Calculations on conduction electrons in monoclinic CsTh2P3O12 in C2/c with HSE06+SOC (remark: The electrons are so heavy that they may hop rather than move in bands, which the calculation assumes) yield an absolute Seebeck coefficient S(T = 600 K) at doping level N = 1e+18 cm⁻³ of -828 uV/K, an absolute Seebeck coefficient S(T = 600 K) at doping level N = 1e+19 cm⁻³ of -629 uV/K, an absolute Seebeck coefficient S(T = 600 K) at doping level N = 1e+20 cm⁻³ of -430 uV/K and an absolute Seebeck coefficient S(T = 600 K) at doping level N = 1e+21 cm⁻³ of -229 uV/K.

Calculations on orthorhombic NbSr2N3 in Cmc21 with r2SCAN yield a low-frequency dielectric constant of 11.4.